Compound	Space group	System	Theory	V/N [Å3/atom]
CGe$_{3}$	R3m	-	r2SCAN meta-GGA	17.2
InPt$_{2}$Zn	Pmmm	-	DFT-LDA	15.3
Li6BiSb	P4/mmm	-	DFT-LDA	17.1
ordered SrS$_{0.5}$Se$_{0.5}$	P4/mmm	-	PET-OMAD-S (machine-learned potential)	28.2
Cd$_{2}$Ga$_{2}$S$_{5}$	P-3m1	-	BEEF-vdW	22.8
Al$_{2}$In$_{2}$NP$_{3}$	Pmm2	under uniaxial strain of -1.5% in the [010] direction	r2SCAN+SOC	19.8
Ca$_{2}$GeN$_{4}$Zr	P2/m	under an applied pressure of 4 GPa	r2SCAN meta-GGA	12.2
double perovskite AlO$_{6}$Sr$_{2}$Ta	-	-	DFT-LDA	11.4